Compound  Symmetry  Case  Method  Remark  Result  experimental value
theta-tantalum(III) nitride  #187  +4.5% uniaxial strain along [0001], other dimensions held  PBEsol  -  DOS near EF (about ±0.2 eV) 0.034 states/eV per atom; total energy per atom referenced to zero strain 52.63 meV atom⁻¹; uniaxial stress σ (positive in tension) 33.69 GPa  -
trigonal PtCuAl3  #156  -  r2SCAN  -  DOS near EF (about ±0.2 eV) 0.186 states/eV per atom; shear modulus (VRH average) 80.27 GPa; E_VRH 201.6 GPa; second-order elastic constant C11 229.6 GPa; second-order elastic constant C12 90.07 GPa; second-order elastic constant C13 71.97 GPa  -
tetragonal TaGa3  #139  +1.2% biaxial strain in the (001) plane  PBEsol  -  DOS near EF (about ±0.2 eV) 0.212 states/eV per atom; total energy per atom referenced to zero strain 4.520 meV atom⁻¹; average in-plane normal stress (+ tensile, − compressive) 3.719 GPa  -
hexagonal Tl (elemental thallium)  #194  at 0.5 GPa  PBEsol  -  DOS near EF (about ±0.2 eV) 0.403 states/eV per atom; mean magnitude of the group velocity on the Fermi surface 11.83 10⁵ m/s; shear modulus (VRH average) 6.60 GPa; E_VRH 18.75 GPa; second-order elastic constant C11 43.52 GPa; second-order elastic constant C12 37.70 GPa  Tl (P63/mmc) at ambient pressure: shear modulus = 2.67 GPa, Young's modulus = 7.89 GPa; Tl (hexagonal, P63/mmc) at ambient pressure: C11 = 40.8 GPa (single crystal, 298 K, adiabatic), C12 = 36.6 GPa (single crystal, 298 K)
rock-salt zirconium(III) nitride  #225  -2.25% biaxial strain in the (001) plane, other dimensions held  WC  -  DOS near EF (about ±0.2 eV) 0.307 states/eV per atom; mean magnitude of the group velocity on the Fermi surface 10.80 10⁵ m/s; total energy per atom referenced to zero strain 27.72 meV atom⁻¹; average in-plane normal stress (+ tensile, − compressive) -17.91 GPa  -
tetragonal BiScInN3  #107  on the lattice of YScInN3  PW91  -  DOS near EF (about ±0.2 eV) 0.085 states/eV per atom  -
tetragonal titanium(II) hydride  -  -  LDA (VWN)  -  DOS near EF (about ±0.2 eV) 0.409 states/eV per atom  -
L12 Zr3Al  -  at 6 GPa  LDA  -  DOS near EF (about ±0.2 eV) 0.659 states/eV per atom; mean magnitude of the group velocity on the Fermi surface 3.857 10⁵ m/s  -
AlB2-type TiB2  P6/mmm  +2.4% uniaxial strain along [1-100], other dimensions held  PBEsol  -  DOS near EF (about ±0.2 eV) 0.124 states/eV per atom; ħω_p (directional average) 3.428 eV; direction-averaged ρλ 24.52 10⁻¹⁶ Ω m²; total energy per atom referenced to zero strain 9.762 meV atom⁻¹; uniaxial stress σ (positive in tension) 15.21 GPa  -
tetragonal Sb2AlNAs2  #119  -  r2SCAN  -  DOS near EF (about ±0.2 eV) 0.367 states/eV per atom  -
AuCu3-type ScPd3  -  -  PBE  -  DOS near EF (about ±0.2 eV) 0.647 states/eV per atom; mean magnitude of the group velocity on the Fermi surface 3.666 10⁵ m/s  -
C15 ZrMo2  -  +1.2% biaxial strain in the (001) plane  RPBE  -  DOS near EF (about ±0.2 eV) 0.553 states/eV per atom  -
rhombohedral ZrTiSi  #160  -  SCAN  -  DOS near EF (about ±0.2 eV) 0.447 states/eV per atom; mean magnitude of the group velocity on the Fermi surface 2.526 10⁵ m/s  -
trigonal TaMoCO  #156  -  RPBE  -  DOS near EF (about ±0.2 eV) 0.518 states/eV per atom; mean magnitude of the group velocity on the Fermi surface 3.804 10⁵ m/s  -
trigonal Ga2Cu  #164  -  WC  -  DOS near EF (about ±0.2 eV) 0.267 states/eV per atom; mean magnitude of the group velocity on the Fermi surface 10.82 10⁵ m/s  -
rock-salt indium monoantimonide  #225  -  PBE  -  DOS near EF (about ±0.2 eV) 0.659 states/eV per atom; mean magnitude of the group velocity on the Fermi surface 9.732 10⁵ m/s; energy relative to zinc blende 153.9 meV atom⁻¹  -
antiperovskite MgCNi3  -  at 6 GPa  LDA  -  DOS near EF (about ±0.2 eV) 0.833 states/eV per atom  -
HfCl2  Fm-3m  -  PBEsol  -  DOS near EF (about ±0.2 eV) 1.260 states/eV per atom; mean magnitude of the group velocity on the Fermi surface 2.069 10⁵ m/s; ħω_p (directional average) 3.059 eV; direction-averaged ρλ 12.35 10⁻¹⁶ Ω m²  -
ScAuGe  P63mc  -4.5% biaxial strain in the (0001) plane, other dimensions held  AM05  doubtful  DOS near EF (about ±0.2 eV) 0.190 states/eV per atom  -
alpha-zirconium  -  -  optB86b-vdW  -  DOS near EF (about ±0.2 eV) 1.022 states/eV per atom; mean magnitude of the group velocity on the Fermi surface 3.317 10⁵ m/s  -
cubic tantalum(IV) carbide  -  -  PBEsol  -  DOS near EF (about ±0.2 eV) 0.311 states/eV per atom; mean magnitude of the group velocity on the Fermi surface 9.661 10⁵ m/s; shear modulus (VRH average) 230.9 GPa; E_VRH 566.9 GPa; second-order elastic constant C11 780.9 GPa; second-order elastic constant C12 129.9 GPa  shear modulus = 220 GPa (B1, 300 K), Young's modulus = 550 GPa, C11 = 595 GPa (B1, single crystal, ultrasonics), C12 = 150 GPa (B1, single crystal, neutron data)
D022 VAl3  I4/mmm  -  LDA  doubtful  DOS near EF (about ±0.2 eV) 0.202 states/eV per atom  -
tetragonal LiMg2P2  #139  -  r2SCAN  -  DOS near EF (about ±0.2 eV) 0.391 states/eV per atom; ħω_p (directional average) 3.149 eV; in-plane Drude plasma frequency 2.961 eV; c-axis unscreened plasma energy 3.495 eV; direction-averaged ρλ 22.79 10⁻¹⁶ Ω m²; basal-plane ρλ 26.84 10⁻¹⁶ Ω m²  -
germanium-I  -  at 1 GPa  GFN1-xTB (tight binding)  -  DOS near EF (about ±0.2 eV) 0.025 states/eV per atom  -